HSE predicts that As vacancy in Ca3AsN [Pnma] (remark: further charges may be stable) has a transition level above valence band (+2/+1) of 0.49 eV, a transition level below conduction band (+2/+1) of 1.21 eV, a transition level above valence band (+1/0) of 1.70 eV and a transition level below conduction band (+1/0) of 0.00 eV.